Simulation summary

glassy Ge–Sb–Te–Se (10 at.% Ge, 21 at.% Sb, 59 at.% Te and 10 at.% Se) by r2SCAN with HSE06's shift (remark: a learned potential made the glass; this method failed a lab check: Tauc gap, between like materials) → calculated optical band gap (Tauc) 0.648 eV